DFT results

According to HSE, CsCu4S3 (P4/mmm, no. 123) (r²SCAN geometry) has a product ρλ of resistivity and mean free path (constant mean free path, along a) of 21.7 ×10⁻¹⁶ Ω m², a product ρλ of resistivity and mean free path (constant mean free path, along c) of 509 ×10⁻¹⁶ Ω m² and a product ρλ of resistivity and mean free path (constant mean free path, from the conductivity's mean over directions) of 31.9 ×10⁻¹⁶ Ω m².

At the harmonic transition-state theory on optB88-vdW//rev-vdW-DF2 level, the surface reaction CO2_ads → CO_ads + O_ads on single-crystal Rh(211) (remark: the same calculation in rev-vdW-DF2 missed its lab check on barriers) shows a log10 of the forward rate constant in s⁻¹ (200 °C) of 7.1, a log10 of the forward rate constant in s⁻¹ (300 °C) of 8.2, a log10 of the forward rate constant in s⁻¹ (400 °C) of 8.9, a log10 of the backward rate constant in s⁻¹ (300 °C, per site at unit coverages) of 0.7 and a log10 of the reaction probability per collision from the gas (300 °C) of -3.0.

According to optB88-vdW//r2SCAN+rVV10, the reaction SiPh(OMe)3 → SiPh(OMe)2* + OMe* (SiPh(OMe)3 = trimethoxy(phenyl)silane) on clean W(110) surface (surface cell area 1.13 nm²) (remark: r2SCAN+rVV10 missed its lab check on barriers; crowded by its periodic images) has an activation barrier (from the adsorbed state) of 0.65 eV and a transition-state energy (relative to the separated reactants) of -3.11 eV.

According to ωB97M-V//ωB97X-D3(BJ), the gas-phase dissociation InMeF⁻ → InF + CH3⁻ (remark: not checked against measurements) has a dissociation energy at 0 K of 2.37 eV.

At the r²SCAN level, a Zn atom (bonded to 5 O; 3.99 Å from the defect) at an O vacancy holding one H (charge -1; as H on metal; the missing O was bonded to 2 Ga and 2 Zn; nearest metals Ga at 1.3 Å, Zn at 1.8 Å, Zn at 2.1 Å, Zn at 3.2 Å and Zn at 3.4 Å) in amorphous Ga-Zn oxide (Ga:Zn = 1:1) (remark: not checked against measurements; a learned potential made the glass; metals trap two of the electrons, and in HSE06 such forms are almost never as stable as charge +1; without the cell's charged background, about 0.2 eV higher per unit of positive charge; with the core hole its sign may differ) shows an initial-state Zn 1s binding-energy shift (relative to its element's mean in the defect-free film) of 0.20 eV and an initial-state Zn 1s binding-energy shift (relative to the same atom without the defect) of 0.06 eV.

According to r2SCAN+rVV10, a freestanding Hf0.5Zr0.5O2 membrane with (010) faces and 12 cation layers, derived from the monoclinic P21/c polymorph (alternating Hf and Zr planes, bare surfaces) (remark: not checked against measurements) has a spacing between cation layers 7 and 8 (counted from the face with the higher vacuum level) of 2.605 Å, a spacing between cation layers 8 and 9 (counted from the face with the higher vacuum level) of 2.611 Å, a spacing between cation layers 9 and 10 (counted from the face with the higher vacuum level) of 2.595 Å, a spacing between cation layers 10 and 11 (counted from the face with the higher vacuum level) of 2.644 Å and a spacing between cation layers 11 and 12 (counted from the face with the higher vacuum level) of 2.399 Å.

At the PBE0-D3(BJ) level, gaseous Te(NMe2) shows a Te-N distance (centre to ligand) of 1.976 Å, an intrinsic atomic orbital charge on the central Te of 0.09 e and a Bader charge on the central Te of 0.30 e.

At the RPBE-D3//r2SCAN+rVV10 level, SiH4 adsorbed on GaAs(100)-(2×2), ending in As-S pairs (coverage 0.78 per nm², intact) (remark: not checked against measurements) shows an adsorption energy (negative if bound) of -0.27 eV.

At the scalar-relativistic r2SCAN level, a neutral Sr atom interacting with a neutral Zr atom in vacuum (for the lowest state found, signed by the polarity of the zirconium end) shows a dipole moment (1.3 Å apart) of -0.04 D, a dipole moment (1.4 Å apart) of -0.22 D, a dipole moment (1.5 Å apart) of -0.49 D, a dipole moment (1.6 Å apart) of -0.82 D, a dipole moment (1.8 Å apart) of -1.52 D and a dipole moment (2 Å apart) of -1.74 D.

According to ωB97M-V/SMD//B3LYP-D4 with no outer waters, the aqueous-phase conversion of [In(H2O)6]³⁺ to [In(C8H5O4)(OH)(H2O)4]⁺ by uptake of C8H4O4²⁻ and loss of H2O (ligand, in any protonation state: phthalate) (remark: this method missed its lab check; the method's mean absolute error on like measurements is 8.1 log units) has a log10 of the binding constant at 25 °C of 16.5 and a standard Gibbs energy of reaction at 25 °C of -94.2 kJ/mol.

At the transition-state theory on rev-vdW-DF2//r2SCAN+rVV10 (no better than guessing on published processes) level, the initial uptake of bis(cyclopentadienyl)cobalt after the inhibitor butanethiol (100 Pa; a full layer wherever it stays) on bare Cu(111) versus methylated amorphous SiO2 (a model of SiOCH), with 2.8 Si-CH3 and 1.4 OH per nm² (precursor at 10 Pa) (remark: this method missed its lab check on sticking probabilities; first steps on ideal surfaces, not a film's selectivity; one patch of a glass that a learned potential made; the slab may have a lower form; this approach missed its lab check on selectivity; uptake on Cu(111) is rough) shows a log10 of the uptake rate on Cu(111) over that on SiOCH (150 °C) of -24.3 and a log10 of the uptake rate on Cu(111) over that on SiOCH (250 °C) of -20.5.

According to LAK on r2SCAN geometries, an O atom (bonded to 1 In, 1 Ga and 2 Zn; 2.91 Å from the defect) at interstitial H (charge -1; as H on metal; nearest metals Zn at 1.6 Å, In at 2.0 Å, In at 2.4 Å, Zn at 2.8 Å and Ga at 3.7 Å) in amorphous multicomponent oxide with In, Ga and Zn cations in a mole ratio of 2:1:1 (remark: such values missed their lab check; a learned potential made the glass; usually not the lowest form at this charge; includes a lasting rearrangement of the glass; the sign means little, as η is near 1) has a quadrupole coupling C_Q of ¹⁷O of -2.77 MHz.

At the a collision-limit estimate on ωB97M-V//PBE0-D3(BJ) level, the gas-phase reaction GaBr3(AsH3) → GaBr3 + AsH3 (remark: not checked against measurements) shows a log10 of an upper bound on the high-pressure rate constant in s⁻¹ (200 °C) of 12.2.

According to r2SCAN+rVV10 on rescaled r2SCAN geometries, AlNTi2 (P63/mmc, no. 194) has a formation energy of -1.32 eV/atom.

At the ωB97M-V//ωB97X-D3(BJ) level, gaseous SnMeF (name: fluoro(methyl)tin) (remark: not checked against measurements) shows a vertical ionization energy of 8.94 eV, an adiabatic ionization energy of 8.68 eV, a vertical electron affinity of 0.76 eV, an adiabatic electron affinity of 0.88 eV and an anion vertical detachment energy of 0.95 eV.

According to DFT-LDA, tetragonal (P42/nmc) Hf0.5Zr0.5O2 with Lu on 6.25% of the cation sites and compensating vacancies on 1.56% of the O sites (stress-free, one quasi-random Hf15Zr15Lu2O63 cell) (remark: the same calculation in r2SCAN+rVV10 missed its lab check) has an energy relative to the polar Pca21 phase of 7.7 meV per formula unit.

According to scalar-relativistic LDA, a neutral Cl atom interacting with a neutral Pt atom in vacuum (zero of energy at infinitely separated atoms, lowest electronic state obtained) (remark: not checked against measurements; lacks spin-orbit coupling, which matters here) has an interaction energy (1 Å apart) of 129.5 eV, an interaction energy (1.1 Å apart) of 78.66 eV, an interaction energy (1.2 Å apart) of 47.43 eV, an interaction energy (1.3 Å apart) of 27.75 eV, an interaction energy (1.4 Å apart) of 15.14 eV and an interaction energy (1.5 Å apart) of 7.068 eV.

According to RPBE on rescaled r2SCAN geometries, a freestanding (111) thin film (t = 0.42 nm) of RuSi (Pm-3m, no. 221) (conduction along [10-1] at 300 K, 5 layers of atoms, each face ending in silicon) (remark: not checked against measurements) has a ballistic conductance per width of 4.68 G₀/nm, a ballistic conductance per cross-sectional area of 0.853 ×10¹⁵ S/m², a ratio to the bulk's ballistic conductance per area of 1.93 and a ratio to the bulk's conductivity (at the same constant relaxation time) of 1.21.

According to harmonic transition-state theory on RPBE//rev-vdW-DF2, the surface reaction CHCCH_ads → CHCC_ads + H_ads on single-crystal Mo(111) has a log10 of the forward rate constant in s⁻¹ (200 °C) of 7.2, a log10 of the forward rate constant in s⁻¹ (300 °C) of 8.3, a log10 of the forward rate constant in s⁻¹ (400 °C) of 9.1 and a log10 of the backward rate constant in s⁻¹ (300 °C, per site at unit coverages) of 4.8.

According to HSE06 on r2SCAN+rVV10 geometries, AlN (wurtzite), Gd content 8.33% of cation sites (cell relaxed to zero stress, single Al44Gd4N48 SQS, all units switched together via the layered hexagonal phase) (remark: 4f levels left out) has a theoretical band gap (at the transition state) of 3.85 eV.

According to r2SCAN ΔSCF, a Zn atom (neighbours O at 1.92, 1.93 and 2.02 Å; H at 1.60 Å; nearest metal Zn at 2.64 Å; 1.6 Å from the defect) at an O vacancy holding two H (charge +2; as one H on metal and a hydroxyl; the missing O was bonded to 2 In and 2 Zn; nearest metals Zn at 1.8 Å, Zn at 2.3 Å, In at 2.5 Å, In at 2.6 Å and Zn at 2.8 Å) in a-InZnO (In:Zn = 1:3) (remark: not checked against measurements; a learned potential made the glass; without the cell's charged background, about 0.2 eV higher per unit of positive charge) has a core-level Zn 2p binding-energy shift (relative to its element's mean in the defect-free film) of 0.34 eV.

According to PBEsol on r2SCAN geometries, migration of the Pt interstitial in MoSi2 (I4/mmm, no. 139) (remark: not checked against measurements) has a migration barrier (within the (001) plane) of 3.28 eV and a upper bound on the migration barrier (in all three dimensions) of 3.87 eV.

According to transition-state theory on rev-vdW-DF2//r2SCAN+rVV10, the reaction Mo(CO)6 → Mo(CO)5* + CO at a full inhibitor layer of butyltrihydroxysilane (bound by Si(nBu)(OH)3 + NH2* → SiC4H11O3* + NH3; 3.4 per nm²), less one molecule per cell, on amorphous Si3N4 with 4.3 NH2 and 4.3 NH per nm² (1.16 nm² cell, gas at 10 Pa) (remark: not checked against measurements; from a constrained structure, not a true saddle; its edge-sharing tetrahedra may be unusually reactive; one patch of a glass that a learned potential made; the reference layer relaxed to a lower form; the slab has a lower form; with estimated vibrations) has a log10 of the net rate per site in s⁻¹, ignoring competing reactions (150 °C) of -12.7, a log10 of the net rate per site in s⁻¹, ignoring competing reactions (250 °C) of -10.3 and a log10 of the net rate per site in s⁻¹, ignoring competing reactions (350 °C) of -8.7.

At the ωB97X-D3(BJ) level, gaseous AlH2(NH3)⁺ (singlet, cation of: amminedihydridoaluminium) shows a Hirshfeld charge on the Al atom of 0.75 e, a Hirshfeld charge on each lone H on the central Al of -0.10 e and a Hirshfeld charge on the ammine ligand of 0.46 e.